Calculated properties

r²SCAN gives the O_i–Ge_Zr complex in monoclinic ZrO2 (charge 0, at a 4-fold site of O, C1 symmetry, local vibrational mode: the only one, mainly a stretch of O-O) (remark: the structure may be metastable in r2SCAN) a mode kinetic energy fraction on O at 1.43 Å from the defect's O of 0.54 and a mode kinetic energy fraction on the defect O of 0.45.
RPBE//rev-vdW-DF2 gives H2 adsorbed at 5.7 Cl nm⁻² precoverage on the Ni-terminated δ-Ni2Si(100) surface (axes b<a<c) (1.05 nm² cell) (remark: the same calculation in rev-vdW-DF2 missed its lab check on clean surfaces) a chemisorption or physisorption energy (negative if bound) of -0.28 eV and a ΔΔE_ads vs. clean surface (positive = weaker binding) of 0.09 eV.
harmonic transition-state theory on r²SCAN+rVV10//rev-vdW-DF2 gives the dissociation of adsorbed (CH3)3CNH2 into adsorbed (CH3)3CNH and H on Mo(110) at an EtCp precoverage of 2.3 nm⁻² (1.75 nm² cell) (remark: the same calculation in rev-vdW-DF2 missed its lab check on clean surfaces' barriers; may be too fast, as any rise to the separated fragments isn't counted) a log10(k1/s⁻¹), forward step, T = 200 °C of 6.2, a log10(k1/s⁻¹), forward step, T = 300 °C of 7.3 and a log10(k1/s⁻¹), forward step, T = 400 °C of 8.1.
optB88-vdW//rev-vdW-DF2 gives CH3CH2O/Ir(111) with 3.1 acac nm⁻² preadsorbed (1.61 nm² cell, acac: acetylacetonate) (remark: the same calculation in rev-vdW-DF2 missed its lab check on clean surfaces; the layer has a lower arrangement that the search missed; the search may have missed a lower arrangement of the layer) a formation energy relative to CH4(g), H2O(g) and H2(g) of 1.95 eV.
ωB97M-V//ωB97X-D3(BJ) predicts that gaseous TeMePh (name: methyl(phenyl)tellurium) (remark: the ion is at best metastable) has a Te(5p) character of the attached electron's orbital after anion fragmentation of 87 %, a C(2p) character of the attached electron's orbital after anion fragmentation of 11 % and a r_rms of the excess-electron orbital (fragmented anion) of 2.1 Å.
r²SCAN ΔSCF predicts that a Ga atom (neighbours O at 1.91, 1.92, 1.92, 1.94 and 2.07 Å; nearest metal Ga at 2.78 Å) in amorphous GaZnO_x (Ga/Zn = 5/1) (defect-free, quenched sample 6) (remark: not checked against measurements; a learned potential made the glass) has a core-electron binding energy shift ΔCEBE of Ga 2p from the Ga mean in the defect-free film of -0.04 eV.
r²SCAN gives Pt at the Cu Σ3 (112)[1-10] symmetric tilt GB (fcc) (one solute atom per 0.63 nm²) (remark: this method missed its lab check) a lowest segregation energy, referenced to a substitutional site in bulk Cu (negative values favour segregation) of -0.14 eV.
HSE06//r²SCAN+rVV10 predicts that initially bare amorphous Al2O3, after adsorbing 7.2 HCl per nm² (1.11 nm² cell) (remark: a rebuilt layer, which a real surface needn't reach; one patch of a glass that a learned potential made) has an E_vac(modified) − E_vac(unmodified), each relative to the potential deep in the slab of 1.05 eV.
r²SCAN gives an In atom (bonded to 5 O; to 6 O without the defect; 2.46 Å from the defect) at an O vacancy (charge 0; the missing O was bonded to 2 In and 1 Ga; nearest metals Ga at 1.6 Å, In at 1.8 Å, In at 2.5 Å, In at 3.3 Å and In at 3.5 Å) in a-InGaZnO (In:Ga:Zn = 4:1:1) (remark: not checked against measurements; a learned potential made the glass; with the core hole its sign may differ) a ΔEB(In 1s, initial state) with respect to the pristine-film In average of 0.24 eV and an In 1s binding energy shift in the initial-state approximation, relative to the same atom without the defect of 0.39 eV.
r²SCAN gives Co at the Mo(110)/TiN(001) coincidence interface (one solute atom per 0.84 nm², matched at 12:10 surface cells, rotated by 26.2°, TiN strained by -1.9% and -4.1%) (remark: not checked against measurements; an idealized interface, with no sites tried inside the TiN; the fracture surfaces are metastable) a surface segregation energy, substitutional solute in bulk Mo to the Mo fracture surface, negative if bound of -1.73 eV.
rev-vdW-DF2 gives Cu(P(CH3)3)(acac) adsorbed on Al-terminated θ-CuAl2(001) precovered with 21.9 Cu per nm² (1.83 nm² cell, acac: acetylacetonate) (remark: this method missed its lab check on clean surfaces; the surface itself rearranges; a bond is so stretched that an adsorbate may be little more than its pieces; the layer rearranges into a lower form than its reference; an adsorbed state may be short-lived; it may split as it lands; the layer is metastable; the clean surface was searched harder than the layer) a ΔΔE_ads vs. clean surface (positive = weaker binding) of 0.90 eV.
HSE gives Sr_Cd in wurtzite CdS (remark: a further charge may be stable) a stable dopant charge state q (the only one) of 0.00 e.
HSE gives an O vacancy with 2 N in place of 2 O beside it near the interface of monoclinic HfO2(001) on amorphous SiO2 (0.2 Å into the monoclinic HfO2 from interface 1) (remark: one site in one model; involves a charge at which two N have bonded as N2 or its anion; the defect moves or rebonds away from this site; this method missed its lab check) an isotropic hyperfine coupling constant A_iso of the 14N nucleus with the most spin density, charge state +5 of 22.3 MHz.
HSE predicts that the S_As–O_As complex in GaAs (charge +1, spin 1/2, about Cs symmetry, nucleus: As with 4 Ga at 2.44 to 2.48 Å, 2.48 Å from the atom with the most spin, mean of 2 alike) (remark: this charge is never the stable one) has an arsenic-75 quadrupolar coupling constant CQ of 28.8 MHz, an asymmetry parameter η of 0.51, a local spin population from Voronoi analysis of 0.087 electrons, a spin-up minus spin-down s occupation in the atom's PAW sphere of 0.006 electrons, a PAW-sphere p spin population of the atom of 0.041 electrons and a Nd↑ − Nd↓ in the atom's PAW sphere of 0.001 electrons.
HSE predicts that an ordinary Si-Si bond with one extra O, near the interface of SiO2 with Si(001) (0.2 Å into the amorphous SiO2 from interface 2) (remark: one site in one model; shallow levels aren't counted) has a defect charge stable across the Si bandgap of 0.00 e.
r²SCAN+rVV10//rev-vdW-DF2 gives the reaction Ru(PhEt)(chd)(g) + 28 H2O(g) → Ru(s) + 14 CO2(g) + 37 H2(g) (PhEt: ethylbenzene, chd: 1,3-cyclohexadiene) (remark: this method missed its lab check, putting depositions too far uphill) a ΔE_elec of reaction of 15.88 eV, a reaction free energy at 200 °C with each gas at 1 bar of -1.97 eV, a reaction free energy at 300 °C with each gas at 1 bar of -4.32 eV and a reaction free energy at 400 °C with each gas at 1 bar of -6.78 eV.
r²SCAN with HSE06 band edges gives Ti_Al in Ga3AlP4 (space group P-43m) (an ordered alloy, in the growth that favours it most, with chemical potentials relative to the elements of -1.6 eV for Ti and -0.45 eV for Al) (remark: the defect may not keep this charge in a larger cell; not checked against measurements) a formation energy in the -2 charge state with the Fermi level at the valence band maximum of 6.55 eV.
r²SCAN predicts that an O atom (bonded to 2 Ga and 1 Zn; 3.42 Å from the defect) at interstitial H (charge -1; as a hydroxyl; nearest metals Zn at 2.3 Å, Zn at 2.4 Å, Zn at 2.5 Å, Ga at 2.5 Å and Zn at 2.7 Å) in amorphous GaZnO_x (Ga/Zn = 1/5) (remark: such values missed their lab check; a learned potential made the glass; metals trap two of the electrons, and in HSE06 such forms are almost never as stable as charge +1; includes a lasting rearrangement of the glass) has a C_Q(¹⁷O) of 5.76 MHz and an electric field gradient asymmetry parameter of 0.13.
a mean-field microkinetic model on r²SCAN+rVV10//rev-vdW-DF2 (worse than guessing on published processes) predicts that thermal ALD of Pt on Pt(111) from Pt(CH2CHCH2)2, then N2H4 (doses: 10 Pa for 2 s then 100 Pa for 10 s, with 5 s purges) (remark: this model missed its lab check; the precursor already loosens a ligand as it lands; the model has no sink for the precursor's carbon, so any that stays limits growth; unlimited, CVD-like growth from an endless supply of gas, with solid C favoured) has a net growth per cycle (GPC) of Pt at 100 °C of 17 atoms/nm² and a net growth per cycle (GPC) of Pt at 200 °C of 6200 atoms/nm².
r²SCAN gives Cu_Si in zinc blende SiGe (an ordered alloy, net spin 1 μB at charge 0 and 0 μB at charge -1) (remark: the spin is unsure; such values missed their lab check) an emission bandwidth at 0 K for hole capture by a center of charge -1 of 0.03 eV.
r²SCAN-D4//ωB97X-D3(BJ) predicts that the gas-phase dissociative ionization e⁻ + Ni(vtms)(CO)3 → Ni(vtms)(CO)2⁺ + CO + 2 e⁻ (vtms: vinyltrimethylsilane) (remark: not checked against measurements; the double hybrid and the other functionals disagree) has a thermochemical onset at 0 K of 8.89 eV.
transition-state theory with Eckart tunneling on PW6B95-D3(BJ)//ωB97X-D3(BJ) gives the gas-phase ligand exchange Ta(CH3O)5 + SiH2Cl2 → Ta(CH3O)4Cl + SiH2ClOCH3 (remark: not checked against measurements; overstated, as the saddle lies below the reactants) a base-10 logarithm of the limiting high-pressure rate constant k∞ in cm³ molecule⁻¹ s⁻¹ at 100 °C of -11.7, a base-10 logarithm of the limiting high-pressure rate constant k∞ in cm³ molecule⁻¹ s⁻¹ at 200 °C of -12.7, a base-10 logarithm of the limiting high-pressure rate constant k∞ in cm³ molecule⁻¹ s⁻¹ at 300 °C of -13.3 and a base-10 logarithm of the limiting high-pressure rate constant k∞ in cm³ molecule⁻¹ s⁻¹ at 400 °C of -13.7.
HSE06 ΔSCF on r²SCAN+rVV10 geometries predicts that a Zn atom (in C2H5Zn; bonded to C, and to 2 C and 2 Si of the surface) of reacted ZnEt2 (split into C2H5Zn (on C and Si) and C2H5 (on Si)) on clean 4H-SiC(11-20) surface (coverage 0.93 per nm²) (remark: not checked against measurements; other products may be lower) has a Zn 2p3/2 core-level shift vs. Zn bonded to 2 C in gas-phase diethylzinc of -0.70 eV.
HSE06 ΔSCF on r²SCAN geometries predicts that an O atom (neighbours Ga at 1.93 Å (which has 5 O), In at 2.12 Å (6 O), In at 2.27 Å (5 O), Zn at 2.31 Å (4 O); 2.5 Å from the defect) at an O vacancy with one H 2.8 Å away (charge -1; as H on metal; the missing O was bonded to 3 In; the metals nearest to the vacant site are In at 1.9 Å, In at 2.0 Å, In at 2.5 Å, In at 3.1 Å and In at 3.2 Å) in amorphous In-Ga-Zn oxide (In:Ga:Zn = 4:2:3) (remark: not checked against measurements; a learned potential made the glass; metals trap two of the electrons, and in HSE06 such forms are almost never as stable as charge +1; without the cell's charged background, about 0.2 eV higher per unit of positive charge) has a core-electron binding energy shift ΔCEBE of O 1s from the O mean in the defect-free film of -0.52 eV.
r²SCAN+rVV10 gives the initially bare amorphous InGaZnO4 surface at an adsorbed HCl coverage of 3.4 nm⁻² (1.16 nm² cell) (remark: a rebuilt layer, which a real surface needn't reach; one patch of a glass that a learned potential made) an E_vac(modified) − E_vac(unmodified), each relative to the potential deep in the slab of -0.32 eV.
harmonic transition-state theory on rev-vdW-DF2 predicts that the reaction Rh(CH2CHCH2)(CO)2* → Rh(CO)2* + CH2CHCH2* on Al/Rh-terminated RhAl(110) precovered with 15.8 Al per nm² (1.01 nm² cell) (remark: this method missed its lab check on clean surfaces' barriers; the surface itself rearranges; DFT didn't follow the whole path; the saddle is mainly another motion than the bond's breaking; may be too fast, as any rise to the separated fragments isn't counted) has a log10(k1/s⁻¹), forward step, T = 200 °C of 11.0, a log10(k1/s⁻¹), forward step, T = 300 °C of 11.5, a log10(k1/s⁻¹), forward step, T = 400 °C of 11.8 and a log10 of the reaction probability per gas-surface collision at 300 °C of 0.0.
r²SCAN-D4/SMD//B3LYP-D4 predicts that the aqueous oxidation of the Ge-Ge bond of GeH-Ge at a corner of a ten-atom cage cut from germanium and capped with H, as on a (111) face (a cluster model of germanium) by HO2⁻ (3 further explicit waters, etchant at 1 mol/L, multistep oxidation) (remark: this method missed its lab check; ωB97M-V's barriers for Ge and SiGe are far above those from measured etch rates) has an overall free-energy barrier ΔG‡ (25 °C, largest climb from the reactants or any earlier minimum) of 86.5 kJ/mol and a common logarithm of the transition-state theory (TST) rate per bond per second in 1 molar etchant at 25 °C of -2.4.
rev-vdW-DF2 gives an ordered monolayer of the carboxylic acid C13H23F3O2 (R-COOH → RCOO* + ½ H2, R = 12,12,12-trifluorododecyl) on pristine W(110) (4.04 molecules per nm², 2 per cell) (remark: not checked against measurements; a carboxylate has bent over, and binds through its carbon too) an energy change per molecule on reaction of the gas with the uncoated surface (negative if energy is released) of -3.10 eV and a monolayer formation energy per unit area from the uncoated surface and the gas (negative if favourable) of -12.5 eV/nm².
ωB97M-V//ωB97X-D3(BJ) predicts that the gas-phase dissociation MgCp(CF3)⁺ → Mg(CF3)⁺ + Cp (remark: not checked against measurements) has an E_diss at 0 K of 2.21 eV.
GGA-PBEsol predicts that 4-atom Fe cluster on the Rh(111) surface (lowest form found, unreacted with the surface) (remark: the same calculation in r2SCAN+rVV10 missed its lab check) has a binding energy per atom relative to isolated adatoms (positive = bound) of 0.26 eV, an energy cost of splitting off one atom as an isolated adatom of 0.41 eV, a per-atom energy with the bulk metal as zero of 0.70 eV, a binding energy per atom relative to free atoms (positive = bound) of 4.95 eV and a reaction energy for dissociation into adsorbed fragments of 2 and 2 atoms of 0.77 eV.
r²SCAN on HSE06 geometries gives the F_i–Mn_Ga complex in GaN (charge +1, spin 1, about Cs symmetry, nucleus: N with 1 Mn at 1.90 Å and 3 Ga at 1.97 to 2.10 Å, 1.9 Å from the atom with the most spin, mean of 2 alike) (remark: may be spin-contaminated) a quadrupolar coupling constant CQ for nitrogen-14 of 2.07 MHz and a local spin population from Voronoi analysis of -0.101 electrons.
LAK on r²SCAN geometries predicts that an O atom (of a hydroxyl; neighbours Zn at 1.97 Å (which has 4 O), Zn at 2.00 Å (4 O), Zn at 2.05 Å (4 O); H at 1.017 Å; 1.02 Å from the defect) at two interstitial H from a split H2 (charge 0; as one H on metal and a hydroxyl; the metals nearest to either H are Zn at 1.6 Å, Zn at 2.3 Å, Zn at 2.4 Å, Zn at 2.4 Å and Zn at 2.6 Å) in amorphous InZnO_x (In/Zn = 1/3) (remark: such values missed their lab check; a learned potential made the glass) has a C_Q(¹⁷O) of -3.28 MHz and an electric field gradient asymmetry parameter of 0.36.